Calculated properties

crystal; symmetry; system; functional; WF [eV]
FeCoB; Fmmm; (110)-oriented surface, 7.1 Å film; PBEsol; 4.57